ordered Rb₁.₅Li₀.₅S (space group #72); HSE06 hybrid DFT; calculated minimum direct band gap: 3.09 eV; bandgap calculated with spin–orbit coupling (SOC): 3.00 eV
TlGeBrF₂ (space group #11); HSE06 hybrid DFT; calculated minimum direct band gap: 3.95 eV; bandgap calculated with spin–orbit coupling (SOC): 3.71 eV; calculated spin-orbit-corrected direct band-gap energy: 3.84 eV
potassium hafnium chloride KHfCl₁₄ (space group #1); HSE06 hybrid DFT; calculated minimum direct band gap: 1.20 eV; bandgap calculated with spin–orbit coupling (SOC): 1.19 eV
Hf2ON2 (space group P1); HSE06 hybrid DFT; calculated minimum direct band gap: 3.12 eV; bandgap calculated with spin–orbit coupling (SOC): 3.05 eV; calculated spin-orbit-corrected direct band-gap energy: 3.12 eV
francium mercury iodide Fr₂Hg₃I₈ (space group #8); r2SCAN+rVV10; calculated minimum direct band gap: 2.01 eV; bandgap calculated with spin–orbit coupling (SOC): 1.71 eV; calculated spin-orbit-corrected direct band-gap energy: 1.71 eV
Sr₂Sn(OH)₈ (space group #14); HSE06 hybrid DFT; calculated minimum direct band gap: 5.77 eV; bandgap calculated with spin–orbit coupling (SOC): 5.77 eV; calculated spin-orbit-corrected direct band-gap energy: 5.77 eV
RbUOS₂ (space group #11); HSE06 hybrid DFT; calculated minimum direct band gap: 3.08 eV
cesium rubidium bismuth oxide CsRb₃Bi₂O₅ (space group #8); HSE06 hybrid DFT; calculated minimum direct band gap: 4.02 eV; bandgap calculated with spin–orbit coupling (SOC): 3.90 eV; calculated spin-orbit-corrected direct band-gap energy: 3.92 eV
potassium neodymium promethium sulfide K₂NdPmS₄ (space group #10); HSE06 hybrid DFT (remark: 4f levels left out); calculated minimum direct band gap: 3.12 eV
Cu₂Mn(AsO₄)₂ (space group #2); HSE06 hybrid DFT; calculated minimum direct band gap: 2.76 eV
Zn2MnV3O8 (space group C2/m); HSE06 hybrid DFT; calculated minimum direct band gap: 2.00 eV
bismuth gallium selenide Bi₃GaSe₆ (space group #36); r2SCAN+rVV10; calculated minimum direct band gap: 1.37 eV; bandgap calculated with spin–orbit coupling (SOC): 0.86 eV